First-principles data

formula  space group  functional  result
Ba2Nb5O9  P4/mmm  PBE  formation enthalpy -2.6 eV per atom
PbPdF6  R-3  r²SCAN  rigidity modulus 26 GPa; tensile modulus 68 GPa